Relaxed structures from a DFT study of interstitial Ar at the 90° Shockley partial in Si (Fd-3m)

They can include metastable forms and reference structures, such as a clean host or a free molecule. Learned potentials proposed many of the starting structures, and made any amorphous part.

The defect in the dipole's cell (ArSi576), relaxed in r2SCAN:
577
Lattice="18.8433 -18.9121 -0.0004 21.0148 18.9121 -0.0003 0 0 15.3992" pbc="T T T"
Si 16.468 -12.988 0.039
Si 23.09 -12.995 0.045
Si 18.678 -12.211 0.036
Si 25.262 -12.159 0.039
Si 18.626 -9.856 -0.001
Si 11.954 -9.812 0.027
Si 7.473 -6.658 0.048
Si 9.701 -5.787 0.045
Si 31.731 -2.791 0.035
Si 30.796 5.871 0.036
Si 33.009 6.719 0.039
Si 26.261 9.045 0
Si 28.497 9.855 0.029
Si 15.162 12.177 0.014
Si 21.755 12.204 0.029
Si 17.343 12.994 0.02
Si 23.97 12.993 0.041
Si 21.019 -16.155 0.093
Si 16.587 -15.346 0.07
Si 9.69 -3.372 0.067
Si 5.067 -2.751 0.102
Si 25.642 -0.629 0.106
Si 37.988 -0.392 0.15
Si 35.399 2.769 0.072
Si 8.652 2.898 0.129
Si 30.903 3.497 0.057
Si 4.351 3.565 0.098
Si 17.254 15.344 0.055
Si 23.872 15.353 0.08
Si 19.428 16.157 0.074
Si 31.472 -0.433 0.158
Si 2.491 0.4 0.178
Si 35.748 0.412 0.176
Si 4.746 -0.394 0.254
Si 9.093 0.62 0.532
Si 27.764 -0.625 1.193
Si 11.359 0.631 1.431
Si 28.444 -2.845 1.731
Si 15.73 -0.395 1.702
Si 30.72 -6.759 1.838
Si 13.136 -3.472 1.829
Si 15.433 -2.741 1.829
Si 22.25 -0.406 1.829
Si 17.989 0.392 1.772
Si 24.456 0.369 1.847
Si 18.282 2.74 1.828
Si 24.97 2.698 1.843
Si 11.78 2.912 1.788
Si 27.305 3.42 1.79
Si 20.52 3.541 1.844
Si 13.992 3.602 1.809
Si 14.054 5.942 1.843
Si 21.926 -9.873 1.925
Si 15.302 -9.822 1.93
Si 28.519 -9.792 1.867
Si 17.528 -9.052 1.922
Si 24.118 -9.08 1.918
Si 24.105 -6.751 1.888
Si 17.54 -6.693 1.885
Si 26.311 -6.026 1.876
Si 13.077 -5.852 1.881
Si 19.766 -5.915 1.882
Si 32.894 -5.935 1.92
Si 26.313 -3.722 1.854
Si 19.848 -3.558 1.853
Si 22.071 -2.765 1.853
Si 27.356 5.82 1.863
Si 20.635 5.9 1.875
Si 16.261 6.706 1.868
Si 22.871 6.687 1.887
Si 9.69 6.803 1.863
Si 16.28 9.051 1.898
Si 22.902 9.052 1.918
Si 11.897 9.832 1.856
Si 25.133 9.839 1.926
Si 18.479 9.85 1.911
Si 18.441 12.205 1.944
Si 17.709 -16.148 2.009
Si 19.903 -15.359 2.011
Si 13.131 -12.97 1.976
Si 19.787 -13.006 1.969
Si 15.35 -12.185 1.964
Si 21.982 -12.219 1.965
Si 10.815 -9.022 1.955
Si 10.821 -6.619 1.959
Si 6.317 -5.889 1.977
Si 32.828 -3.59 1.951
Si 6.245 -3.517 2.014
Si 34.995 -2.782 1.984
Si 8.464 -2.649 2.027
Si 5.448 2.767 2.034
Si 34.292 3.585 2.008
Si 7.575 3.661 2.042
Si 7.513 5.993 1.971
Si 29.611 6.627 1.95
Si 29.61 9.031 1.955
Si 25.107 12.211 1.96
Si 20.64 12.997 1.958
Si 20.537 15.353 1.996
Si 22.734 16.147 2.011
Si 1.423 -0.404 2.096
Si 34.677 -0.438 2.095
Si 39.033 0.405 2.083
Si 32.107 2.751 2.053
Si 32.433 0.326 2.206
Si 5.813 0.42 2.203
Ar 29.834 1.15 2.213
Si 8.091 -0.311 2.391
Si 12.37 -0.303 3.426
Si 27.557 0.323 3.48
Si 14.66 0.409 3.604
Si 29.607 -5.995 3.729
Si 29.573 -3.671 3.663
Si 12.017 -2.645 3.746
Si 19.012 -0.406 3.731
Si 14.997 2.752 3.727
Si 10.782 3.761 3.739
Si 25.222 -9.835 3.847
Si 20.839 -9.069 3.847
Si 27.422 -9.067 3.805
Si 27.412 -6.753 3.794
Si 14.184 -6.667 3.813
Si 20.845 -6.716 3.814
Si 16.434 -5.905 3.806
Si 23.051 -5.928 3.809
Si 23.113 -3.581 3.786
Si 16.521 -3.543 3.767
Si 18.774 -2.76 3.777
Si 25.318 -2.814 3.765
Si 25.405 -0.463 3.794
Si 21.242 0.405 3.765
Si 21.594 2.749 3.772
Si 28.233 2.703 3.846
Si 17.22 3.538 3.756
Si 23.866 3.529 3.77
Si 17.327 5.895 3.788
Si 23.976 5.894 3.808
Si 10.785 6.067 3.776
Si 19.543 6.693 3.803
Si 26.234 6.655 3.798
Si 13.001 6.752 3.772
Si 26.259 9.042 3.842
Si 12.997 9.076 3.781
Si 19.574 9.052 3.832
Si 21.79 9.841 3.846
Si 15.192 9.855 3.817
Si 15.152 12.195 3.843
Si 21.019 -16.158 3.944
Si 16.588 -15.35 3.936
Si 16.467 -12.99 3.895
Si 23.088 -13 3.897
Si 18.678 -12.209 3.89
Si 25.26 -12.166 3.892
Si 18.629 -9.852 3.853
Si 11.93 -9.841 3.881
Si 14.167 -9.045 3.851
Si 7.472 -6.658 3.897
Si 9.7 -5.788 3.896
Si 9.691 -3.372 3.917
Si 31.739 -2.884 3.903
Si 35.399 2.763 3.946
Si 30.715 3.431 3.944
Si 4.35 3.562 3.949
Si 30.722 5.827 3.904
Si 32.961 6.676 3.896
Si 28.493 9.855 3.878
Si 21.756 12.203 3.878
Si 17.338 12.997 3.872
Si 23.97 12.992 3.889
Si 17.24 15.347 3.913
Si 23.874 15.352 3.929
Si 19.418 16.155 3.925
Si 5.069 -2.752 3.951
Si 37.945 -0.399 4.003
Si 2.494 0.397 4.028
Si 35.682 0.397 4.034
Si 8.657 2.898 3.979
Si 4.748 -0.395 4.103
Si 31.336 -0.601 4.239
Si 9.099 0.62 4.382
Si 28.976 -0.596 5.111
Si 11.364 0.632 5.283
Si 28.611 -2.869 5.601
Si 15.714 -0.394 5.567
Si 11.783 2.914 5.639
Si 28.522 -9.805 5.723
Si 30.712 -6.752 5.669
Si 17.537 -6.699 5.737
Si 24.147 -6.704 5.732
Si 13.073 -5.854 5.734
Si 19.764 -5.913 5.736
Si 26.353 -5.933 5.708
Si 19.853 -3.555 5.708
Si 26.403 -3.596 5.675
Si 13.133 -3.473 5.683
Si 22.079 -2.754 5.711
Si 15.427 -2.741 5.686
Si 22.281 -0.398 5.703
Si 17.965 0.397 5.651
Si 24.497 0.41 5.727
Si 18.278 2.743 5.684
Si 24.903 2.749 5.73
Si 20.517 3.546 5.703
Si 13.996 3.602 5.66
Si 14.056 5.943 5.693
Si 20.632 5.904 5.729
Si 16.263 6.708 5.714
Si 22.868 6.689 5.739
Si 9.694 6.793 5.716
Si 16.279 9.054 5.738
Si 11.894 9.836 5.696
Si 13.098 -13.016 5.822
Si 19.795 -12.998 5.819
Si 15.324 -12.211 5.812
Si 21.991 -12.204 5.816
Si 21.943 -9.851 5.775
Si 15.289 -9.841 5.779
Si 17.518 -9.061 5.772
Si 10.81 -9.023 5.807
Si 24.138 -9.046 5.767
Si 10.818 -6.62 5.811
Si 32.902 -5.975 5.781
Si 6.316 -5.889 5.827
Si 32.832 -3.646 5.822
Si 34.97 -2.762 5.835
Si 27.182 3.539 5.758
Si 34.193 3.524 5.847
Si 27.317 5.901 5.756
Si 7.515 5.989 5.822
Si 29.589 6.642 5.816
Si 29.603 9.042 5.811
Si 22.901 9.053 5.768
Si 18.481 9.847 5.761
Si 25.133 9.837 5.775
Si 18.44 12.201 5.791
Si 25.107 12.209 5.808
Si 20.64 12.993 5.807
Si 20.537 15.35 5.843
Si 17.719 -16.146 5.863
Si 19.912 -15.353 5.863
Si 6.245 -3.517 5.863
Si 8.464 -2.65 5.877
Si 1.419 -0.408 5.939
Si 39.026 0.403 5.92
Si 31.963 2.673 5.861
Si 5.45 2.764 5.883
Si 7.576 3.659 5.891
Si 22.735 16.143 5.859
Si 34.603 -0.413 5.98
Si 5.819 0.419 6.05
Si 32.308 0.318 6.131
Si 8.095 -0.312 6.238
Si 28.015 0.316 7.19
Si 12.368 -0.302 7.284
Si 29.631 -3.73 7.545
Si 25.725 -0.403 7.517
Si 14.658 0.412 7.47
Si 27.422 -9.051 7.646
Si 27.417 -6.732 7.63
Si 29.63 -6.037 7.599
Si 16.525 -3.543 7.619
Si 23.178 -3.539 7.623
Si 18.78 -2.756 7.63
Si 25.4 -2.748 7.596
Si 12.014 -2.643 7.598
Si 19.029 -0.404 7.591
Si 21.267 0.407 7.632
Si 28.385 2.651 7.591
Si 14.999 2.756 7.583
Si 21.58 2.756 7.641
Si 17.223 3.542 7.615
Si 10.781 3.759 7.59
Si 17.327 5.9 7.641
Si 10.786 6.063 7.629
Si 12.999 6.755 7.618
Si 12.995 9.078 7.625
Si 16.465 -12.991 7.739
Si 23.093 -12.995 7.745
Si 18.679 -12.204 7.736
Si 25.263 -12.16 7.74
Si 11.926 -9.85 7.729
Si 18.636 -9.845 7.7
Si 25.226 -9.828 7.694
Si 20.85 -9.054 7.694
Si 14.164 -9.05 7.699
Si 14.184 -6.67 7.663
Si 20.87 -6.696 7.66
Si 16.435 -5.905 7.657
Si 23.084 -5.895 7.653
Si 9.699 -5.786 7.747
Si 23.836 3.551 7.661
Si 30.72 5.799 7.741
Si 23.964 5.912 7.674
Si 19.546 6.691 7.661
Si 26.214 6.698 7.684
Si 32.952 6.664 7.741
Si 19.574 9.049 7.685
Si 26.249 9.07 7.711
Si 15.199 9.834 7.669
Si 21.792 9.835 7.702
Si 28.49 9.865 7.735
Si 15.164 12.165 7.697
Si 21.756 12.198 7.729
Si 17.339 12.998 7.716
Si 23.971 12.986 7.74
Si 21.027 -16.156 7.791
Si 16.571 -15.35 7.773
Si 7.47 -6.652 7.75
Si 9.689 -3.371 7.768
Si 31.769 -2.889 7.769
Si 5.068 -2.753 7.799
Si 37.956 -0.398 7.844
Si 35.375 2.757 7.777
Si 8.655 2.898 7.828
Si 30.727 3.383 7.75
Si 4.356 3.566 7.797
Si 23.874 15.347 7.777
Si 17.239 15.351 7.752
Si 19.419 16.154 7.769
Si 4.753 -0.396 7.946
Si 2.502 0.399 7.864
Si 35.697 0.397 7.876
Si 31.325 -0.607 8.131
Si 9.092 0.62 8.233
Si 29.056 -0.604 9.05
Si 11.353 0.632 9.134
Si 15.732 -0.394 9.424
Si 30.729 -6.776 9.537
Si 26.428 -3.586 9.519
Si 13.134 -3.472 9.532
Si 19.884 -3.544 9.549
Si 28.641 -2.883 9.454
Si 15.429 -2.739 9.536
Si 22.121 -2.74 9.546
Si 22.417 -0.393 9.513
Si 17.995 0.395 9.515
Si 24.69 0.396 9.492
Si 18.282 2.744 9.545
Si 11.78 2.912 9.491
Si 27.282 3.482 9.533
Si 13.99 3.61 9.511
Si 14.051 5.951 9.544
Si 15.295 -9.837 9.626
Si 21.949 -9.845 9.622
Si 28.52 -9.795 9.568
Si 17.525 -9.055 9.619
Si 24.144 -9.038 9.613
Si 17.55 -6.692 9.583
Si 24.158 -6.695 9.578
Si 32.918 -5.994 9.628
Si 13.074 -5.853 9.582
Si 19.782 -5.903 9.58
Si 26.364 -5.924 9.553
Si 24.981 2.742 9.558
Si 20.522 3.54 9.577
Si 20.635 5.9 9.59
Si 27.345 5.863 9.584
Si 16.26 6.709 9.569
Si 22.872 6.683 9.613
Si 9.691 6.801 9.564
Si 22.902 9.05 9.631
Si 16.279 9.053 9.597
Si 11.901 9.82 9.554
Si 18.479 9.85 9.61
Si 25.13 9.843 9.644
Si 18.44 12.203 9.638
Si 17.72 -16.143 9.698
Si 19.913 -15.349 9.704
Si 13.103 -13.013 9.666
Si 19.799 -12.993 9.664
Si 15.329 -12.207 9.657
Si 21.994 -12.199 9.662
Si 10.813 -9.023 9.654
Si 10.82 -6.619 9.659
Si 6.314 -5.886 9.68
Si 32.869 -3.669 9.669
Si 6.243 -3.515 9.714
Si 34.995 -2.766 9.689
Si 8.462 -2.649 9.727
Si 39.058 0.41 9.748
Si 31.976 2.665 9.694
Si 5.45 2.766 9.732
Si 34.2 3.528 9.688
Si 7.576 3.661 9.741
Si 7.514 5.992 9.67
Si 29.602 6.635 9.655
Si 29.609 9.038 9.656
Si 25.105 12.214 9.668
Si 20.64 12.993 9.655
Si 20.537 15.349 9.689
Si 22.735 16.144 9.705
Si 1.439 -0.405 9.777
Si 34.652 -0.413 9.825
Si 5.812 0.419 9.9
Si 32.376 0.32 9.961
Si 8.089 -0.311 10.09
Si 12.36 -0.302 11.128
Si 28.089 0.333 11.085
Si 14.646 0.413 11.308
Si 29.648 -3.733 11.406
Si 25.419 -2.745 11.442
Si 12.012 -2.644 11.446
Si 19.111 -0.405 11.435
Si 25.804 -0.408 11.386
Si 28.433 2.665 11.432
Si 14.99 2.757 11.429
Si 10.778 3.762 11.44
Si 18.643 -9.839 11.547
Si 25.227 -9.826 11.542
Si 14.171 -9.043 11.546
Si 20.856 -9.048 11.542
Si 27.421 -9.046 11.496
Si 14.19 -6.664 11.509
Si 20.878 -6.691 11.507
Si 27.418 -6.725 11.482
Si 29.636 -6.039 11.454
Si 16.442 -5.9 11.501
Si 23.092 -5.889 11.5
Si 16.536 -3.537 11.461
Si 23.192 -3.533 11.469
Si 18.797 -2.752 11.468
Si 21.397 0.386 11.476
Si 21.636 2.74 11.492
Si 17.213 3.544 11.463
Si 23.914 3.502 11.519
Si 17.322 5.901 11.493
Si 23.994 5.876 11.532
Si 10.783 6.067 11.477
Si 19.54 6.697 11.509
Si 26.247 6.651 11.532
Si 12.998 6.757 11.476
Si 12.995 9.081 11.49
Si 19.571 9.055 11.535
Si 15.197 9.842 11.527
Si 21.022 -16.155 11.638
Si 16.591 -15.34 11.614
Si 16.477 -12.981 11.584
Si 23.091 -12.994 11.593
Si 18.688 -12.198 11.583
Si 25.262 -12.159 11.588
Si 11.934 -9.842 11.576
Si 7.471 -6.656 11.598
Si 9.699 -5.786 11.595
Si 9.688 -3.371 11.617
Si 31.805 -2.922 11.605
Si 35.402 2.768 11.612
Si 30.764 3.398 11.591
Si 4.353 3.566 11.645
Si 30.736 5.809 11.584
Si 32.966 6.674 11.587
Si 26.263 9.04 11.559
Si 21.787 9.844 11.553
Si 28.496 9.858 11.581
Si 15.164 12.175 11.562
Si 21.754 12.205 11.58
Si 17.344 12.994 11.569
Si 23.968 12.996 11.594
Si 17.249 15.343 11.608
Si 23.872 15.355 11.628
Si 19.427 16.153 11.62
Si 5.067 -2.75 11.65
Si 38.012 -0.394 11.673
Si 2.494 0.4 11.719
Si 35.785 0.416 11.686
Si 8.653 2.899 11.679
Si 4.747 -0.394 11.8
Si 31.447 -0.633 11.932
Si 9.089 0.62 12.083
Si 29.225 -0.627 12.848
Si 11.353 0.632 12.983
Si 15.728 -0.393 13.249
Si 28.635 -2.864 13.302
Si 17.989 0.395 13.32
Si 11.777 2.913 13.34
Si 28.52 -9.794 13.417
Si 17.551 -6.688 13.429
Si 24.155 -6.696 13.429
Si 30.718 -6.75 13.408
Si 19.781 -5.904 13.426
Si 26.362 -5.914 13.405
Si 13.079 -5.85 13.429
Si 26.41 -3.571 13.385
Si 13.137 -3.47 13.377
Si 19.88 -3.543 13.392
Si 22.118 -2.751 13.393
Si 15.433 -2.738 13.377
Si 22.513 -0.411 13.405
Si 24.858 0.335 13.446
Si 18.285 2.743 13.379
Si 25.049 2.699 13.449
Si 27.356 3.438 13.408
Si 20.525 3.542 13.399
Si 13.988 3.605 13.361
Si 14.052 5.944 13.395
Si 20.636 5.902 13.428
Si 16.258 6.709 13.42
Si 22.874 6.684 13.444
Si 9.69 6.802 13.413
Si 11.895 9.838 13.415
Si 17.72 -16.141 13.55
Si 13.128 -12.989 13.513
Si 19.797 -12.994 13.515
Si 15.347 -12.192 13.504
Si 21.993 -12.201 13.512
Si 15.303 -9.825 13.474
Si 21.947 -9.847 13.471
Si 10.82 -9.017 13.503
Si 17.53 -9.049 13.466
Si 24.144 -9.04 13.462
Si 10.823 -6.616 13.506
Si 32.911 -5.972 13.494
Si 6.316 -5.888 13.528
Si 32.849 -3.643 13.55
Si 34.996 -2.77 13.537
Si 32.043 2.702 13.519
Si 34.246 3.556 13.527
Si 27.376 5.833 13.453
Si 7.513 5.992 13.52
Si 29.625 6.639 13.506
Si 29.616 9.04 13.503
Si 16.278 9.053 13.45
Si 22.903 9.05 13.471
Si 18.478 9.849 13.462
Si 25.134 9.838 13.481
Si 18.442 12.202 13.492
Si 25.106 12.211 13.512
Si 20.64 12.997 13.508
Si 20.541 15.354 13.543
Si 19.913 -15.35 13.555
Si 6.242 -3.516 13.564
Si 8.461 -2.649 13.577
Si 1.431 -0.402 13.638
Si 34.781 -0.405 13.622
Si 39.046 0.41 13.616
Si 5.447 2.767 13.582
Si 7.574 3.661 13.591
Si 22.737 16.149 13.559
Si 32.577 0.374 13.685
Si 5.81 0.42 13.752
Si 8.087 -0.312 13.941
Si 12.368 -0.303 14.975
Si 29.23 0.326 14.989
Si 19.056 -0.405 15.246
Si 14.659 0.409 15.151
Si 27.423 -9.043 15.343
Si 27.413 -6.722 15.333
Si 29.619 -5.984 15.321
Si 16.446 -5.895 15.35
Si 29.596 -3.659 15.282
Si 23.085 -3.627 15.326
Si 16.534 -3.535 15.308
Si 25.284 -2.912 15.332
Si 18.791 -2.754 15.312
Si 12.016 -2.645 15.294
Si 21.308 0.397 15.26
Si 21.61 2.746 15.318
Si 28.648 2.676 15.263
Si 14.996 2.753 15.275
Si 17.219 3.54 15.305
Si 23.881 3.521 15.332
Si 10.777 3.762 15.289
Si 17.325 5.897 15.339
Si 10.783 6.066 15.326
Si 12.998 6.752 15.323
Si 12.996 9.075 15.336
Si 25.225 -9.825 15.393
Si 20.835 -9.079 15.393
Si 14.186 -9.025 15.397
Si 14.197 -6.652 15.359
Si 20.838 -6.731 15.358
Si 23.042 -5.96 15.354
Si 23.984 5.889 15.362
Si 19.543 6.694 15.354
Si 26.239 6.661 15.362
Si 19.573 9.053 15.383
Si 15.195 9.843 15.378
Si 21.789 9.842 15.397
